Calculated properties

With r²SCAN, we obtain for an O atom (bonded to 2 In and 1 Ga; 3.06 Å from the defect) at an O vacancy (charge 0; the missing O was bonded to 2 In and 1 Ga; nearest metals In at 1.6 Å, Ga at 1.7 Å, In at 2.6 Å, In at 3.3 Å and In at 3.6 Å) in In-Ga-O in the amorphous phase (In:Ga at. ratio 2:1) (remark: not checked against measurements; a learned potential made the glass; with the core hole its sign may differ) an O 1s BE shift (initial state only) vs. mean O BE of the defect-free film of -0.12 eV and an initial-state O 1s core-level shift (CLS) from the same atom's binding energy in the pristine structure of -0.10 eV.
Calculations on an O atom (bonded to 3 Ga; 3.80 Å from the defect) at an O vacancy (charge 0; the missing O was bonded to 1 In and 2 Ga; nearest metals Ga at 1.6 Å, Ga at 2.1 Å, In at 2.2 Å, Ga at 3.0 Å and Ga at 3.3 Å) in In-Ga-O in the amorphous phase (In:Ga at. ratio 1:5) with r²SCAN (remark: not checked against measurements; a learned potential made the glass; with the core hole its sign may differ) yield an O 1s BE shift (initial state only) vs. mean O BE of the defect-free film of 0.09 eV and an initial-state O 1s core-level shift (CLS) from the same atom's binding energy in the pristine structure of 0.21 eV.